Within r2SCAN+U, MnAsO4 in P21/c is found to have a mean on site force constant (Mn) of 318 N/m, a mean on site force constant (As) of 741 N/m and a mean on site force constant (O) of 274 N/m. Within r2SCAN+U, In3CrF6 in R-3 is found to have a mean on site force constant (In) of 48 N/m, a mean on site force constant (Cr) of 419 N/m and a mean on site force constant (F) of 90 N/m. YRu4Sn6 in I-42m was studied in DFT-r2SCAN, where its mean on site force constant (Y) equals 51 N/m, its mean on site force constant (Ru) equals 212 N/m and its mean on site force constant (Sn) equals 147 N/m. Within r2SCAN+rVV10, AuInSnSe3 in Cmcm is found to have a mean on site force constant (Au) of 98 N/m, a mean on site force constant (In) of 100 N/m, a mean on site force constant (Sn) of 66 N/m and a mean on site force constant (Se) of 104 N/m. Within DFT-r2SCAN, hexagonal MgB2 is found to have a mean on site force constant (Mg) of 120 N/m and a mean on site force constant (B) of 235 N/m. Se2S in C2 was studied in r2SCAN+rVV10, where its mean on site force constant (Se) equals 115 N/m and its mean on site force constant (S) equals 120 N/m. Ba4ZrAs4 in P42/nmc was studied in r2SCAN+rVV10, where its mean on site force constant (Ba) equals 55 N/m, its mean on site force constant (Zr) equals 220 N/m and its mean on site force constant (As) equals 86 N/m. Within DFT-r2SCAN, CdPdF6 in R-3 is found to have a mean on site force constant (Cd) of 153 N/m, a mean on site force constant (Pd) of 779 N/m and a mean on site force constant (F) of 148 N/m. Within DFT-r2SCAN, BaNd2CoS5 in I4/mcm is found to have a mean on site force constant (Ba) of 47 N/m, a mean on site force constant (Nd) of 117 N/m, a mean on site force constant (Co) of 151 N/m and a mean on site force constant (S) of 103 N/m. Within DFT-r2SCAN, Li2CdGeO4 in Pmn21 is found to have a mean on site force constant (Li) of 78 N/m, a mean on site force constant (Cd) of 155 N/m, a mean on site force constant (Ge) of 585 N/m and a mean on site force constant (O) of 231 N/m. Within r2SCAN+rVV10, LiBaP in P63/mmc is found to have a mean on site force constant (Li) of 44 N/m, a mean on site force constant (Ba) of 63 N/m and a mean on site force constant (P) of 70 N/m. InSnTe in R-3m was studied in r2SCAN+rVV10 (remark: Its ground state's k-mesh showed a far wider gap than its calculated bands have, so these runs had an insulator's smearing and k-points, and their numbers may be far off), where its mean on site force constant (In) equals 101 N/m, its mean on site force constant (Sn) equals 153 N/m and its mean on site force constant (Te) equals 83 N/m. Ir3S8 in R-3 was studied in DFT-r2SCAN, where its mean on site force constant (Ir) equals 323 N/m and its mean on site force constant (S) equals 207 N/m. clinopyroxene MgGeO3 was studied in DFT-r2SCAN, where its mean on site force constant (Mg) equals 168 N/m, its mean on site force constant (Ge) equals 584 N/m and its mean on site force constant (O) equals 274 N/m. HfZr2Ni4Bi2Sb2 in I-42m was studied in DFT-r2SCAN, where its mean on site force constant (Hf) equals 187 N/m, its mean on site force constant (Zr) equals 182 N/m, its mean on site force constant (Ni) equals 135 N/m, its mean on site force constant (Bi) equals 172 N/m and its mean on site force constant (Sb) equals 153 N/m. Within r2SCAN+rVV10, LiBa2GaS4 in P21/m is found to have a mean on site force constant (Li) of 45 N/m, a mean on site force constant (Ba) of 72 N/m, a mean on site force constant (Ga) of 184 N/m and a mean on site force constant (S) of 102 N/m.